methyl-functionalized amorphous SiO$_2$ (model of SiOCH) with 2.8 Si-CH$_3$/nm² and 1.4 OH/nm², reaction PhPO3H2 → C6H6O3P* + H* (by O-H scission, opening one of the surface's Si-O bonds; PhPO3H2 = phenylphosphonic acid), supercell area of 1.45 nm² | r2SCAN+rVV10 (remark: this method missed its lab check on barriers; a lower path may exist; one patch of a glass that a learned potential made; the slab may have a lower form) | activation energy from the adsorbed state: 1.73 eV | E$_{TS}$ − E(separated reactants): 0.30 eV
Si(100)-(2×1), with one NH2 and one H on each dimer, and every NH2 on the same side of the row, etch step (*Si)2(*SiH)Si(NH2) + HF(g) → (*Si)2SiF(NH2) + *SiH2 (HF breaking the Si-Si dimer bond), 1.18 nm² cell | rev-vdW-DF2//r2SCAN+rVV10 (remark: r2SCAN+rVV10 missed its lab check on barriers; a higher saddle may lie on the way) | activation barrier relative to the adsorbed reactants: 1.62 eV | relative TS energy (separated reactants = 0): 0.84 eV | reverse activation energy: 2.24 eV